formula; space group; theory; remark; B/G; longitudinal acoustic velocity [km s⁻¹]; transverse sound velocity [km s⁻¹]; mean sound speed [km s⁻¹]; θD [K]; minimal lattice thermal conductivity (k_min) [W/m-K]
CaMgPd₂In₄; Amm2, No. 38; DFT (r2SCAN); metallic, and in good metals electrons carry most of the heat; 2.71; 3.93; 1.96; 2.20; 234; 0.56